Formula  Symmetry  System  Theory  Remark  Result
cubic CoNiAl intermetallic  F-43m  -  DFT (PBEsol)  -  magnetic moment 0.53 μB/atom
orthorhombic Ti2CdPb intermetallic  Pmmm  -1.5% biaxial strain in the (001) plane  WC  without LO-TO splitting  highest-frequency Γ mode without LO–TO splitting 240 1/cm
orthorhombic NbWO5 (niobium tungsten oxide)  Pmmm  -  HSE06 hybrid DFT  -  calculated bandgap 0.00 eV
LuSi2  P6/mmm  +0.5% biaxial strain in the (0001) plane  MACE-MPA-0 (machine-learned potential)  without LO-TO splitting  highest-frequency Γ mode without LO–TO splitting 420 1/cm
tetragonal YIn4N5 (yttrium indium nitride)  I4/m  +1.5% biaxial strain in the (001) plane  r2SCAN meta-GGA  -  m_e* 0.12 m₀
tetragonal ordered CdS0.5Se0.5  P4/mmm  +1.6% uniaxial strain along [001]  PBEsol+D3  -  energy relative to the unstrained structure 2.301 meV per atom; uniaxial tensile stress (negative in compression) 2.033 GPa
Bi3TeSe2  P-3m1  -  PET-OMat-S+D3(BJ) (machine-learned potential)  -  Voigt–Reuss–Hill shear modulus 14.73 GPa; Young's modulus E in the Hill approximation 39.20 GPa; elastic stiffness c11 60.67 GPa; elastic stiffness c12 26.66 GPa; elastic stiffness c13 32.22 GPa; elastic stiffness c33 45.19 GPa
orthorhombic Ta3Cr3Ga2 intermetallic  Pmm2  -  DFT (PBE)  -  cell volume per atom 15.1 Å3/atom
monoclinic ordered Cd0.5Zn0.5WO4  P2  -1.5% uniaxial strain along [010]  DFT-LDA  -  cell length a 4.814 Å; b lattice parameter 5.682 Å; length of lattice vector c 4.987 Å; theoretical density 8.200 g/cm³; average nearest-neighbour interatomic distance 1.886 Å; minimum distance from Zn to its nearest neighbors 2.034 Å
rhombohedral Pb3HgTe4 (lead mercury telluride)  R3m  -  r2SCAN meta-GGA  -  cell volume per atom 43.6 Å3/atom
Ca5CdO6  Cm  -0.75% uniaxial strain along [100]  DFT (PBE)  -  directional harmonic mean hole mass ⟨1/m_h*⟩⁻¹ 2.069 m₀
MgSnGe2O4  I4mm  at 1 GPa  DFT-LDA  -  calculated E_g^dir 1.390 eV